Calculated properties

Q: What does DFT-LDA give for CaS6SnSr4 (space group C2/m)?
A: The formation energy is -2.00 eV/atom.